{"compound": "CaZnGa2Al", "space_group": "I-4m2", "system": "-1.5% biaxial strain in the (001) plane", "method": "HISS", "lowest optical phonon at the zone centre (negative if imaginary) [cm⁻¹]": 102.9}